Formula; System; Functional; Remark; O 1s core-electron binding energy (CEBE) from the adsorbate-free substrate's vacuum level on a scale anchored to one measured line [eV]; O 1s binding energy shift relative to the substrate peak [eV]
α-cristobalite SiO2(101) with 4.9 single silanols per nm²; "surface O atom (bonded to H and Si, and to Hf of the adsorbate; level with the adsorbate-free surface's top heavy atom) beside reacted Hf(OiPr)4 (turned into C12H29HfO4 (with H from the slab, on O)), coverage 0.61 per nm²"; PBEsol ΔSCF on r²SCAN+rVV10 geometries; "its lab check passed, but had no case like this; other products may be lower"; 538.70; 0.76